{"compound": "the aqueous cleavage of the Ge-Ge bond of GeH-Ge at a corner of a ten-atom cage cut from germanium and capped with H, as on a (111) face (a cluster model of germanium) by water", "system": "3 further explicit waters, in pure water, direct path with no adduct", "method": "ωB97M-V/SMD//B3LYP-D4", "remark": "this method missed its lab check", "ΔE_elec of the reactant complex vs. separated reactants [kJ/mol]": -27.5, "ΔE_el(INT, bond cleaved, new group on the central atom) vs. separated reactants [kJ/mol]": 110.8, "second-step (H transfer) transition-state electronic energy relative to the reactants at infinite separation [kJ/mol]": 123.6, "electronic energy of the exit-channel complex relative to the separated-reactant asymptote [kJ/mol]": 7.5}